C18H28Cl4N4O10S2Zn in P-1; r²SCAN+SOC; energy separation of the spin-split valence bands 0.00 meV; valence-band spin-splitting coefficient α 0.00 eV Å; spin-splitting energy ΔE (CB) 0.00 meV; conduction-band spin-splitting constant α 0.00 eV Å
ScY3Sr3Te8 in R-3m; r²SCAN+rVV10; formation energy from the elements -1.75 eV/atom